1. Co3Ni3Cu [Cm]: MACE-MPA-0 (machine-learned potential) lowest optical phonon at the zone centre (negative if imaginary) 128.9 cm⁻¹